Q: What does r2SCAN+U give for MnPO4 [C2/c]?
A: The mean Bader atomic volume of manganese is 8.3 Å3, the mean Bader atomic volume of phosphorus is 2.8 Å3 and the mean Bader atomic volume of oxygen is 14.3 Å3.